Simulation summary

amorphous InGaZnO4 (cooled at 270 K/ps), O atom (bonded to 2 In, 1 Ga and 1 Zn; 3.70 Å from the defect) at interstitial H (charge +1; as a hydroxyl; nearest metals Ga at 2.3 Å, Ga at 2.7 Å, Zn at 2.7 Å, In at 2.8 Å and Zn at 3.0 Å)
functional: LAK on r2SCAN geometries
remark: such values missed their lab check; a learned potential made the glass
quadrupole coupling C_Q of ¹⁷O: -1.51 MHz